O8Rb4Sr3U (space group R-3m, no. 166) / r²SCAN shifted to the HSE06 gap / refractive index at 589 nm (across c): 1.87 / refractive index at 589 nm (along c): 1.82
Ca3Si4Sr5 (space group Pm, no. 6) / r²SCAN shifted to the HSE06 gap / refractive index at 589 nm (along b): 3.88 / refractive index at 589 nm (at 37° from c): 4.53 / refractive index at 589 nm (at 37° from a): 4.81
K4La3CeTe8 (space group R-3m) / r²SCAN+rVV10 shifted to the HSE06 gap / refractive index at 589 nm (across c): 2.52 / refractive index at 589 nm (along c): 2.34
AsNb2S10 (space group P2_12_12, no. 18) / r²SCAN+rVV10 shifted to the HSE06 gap / refractive index at 589 nm (along a): 3.08 / refractive index at 589 nm (along b): 2.61 / refractive index at 589 nm (along c): 2.66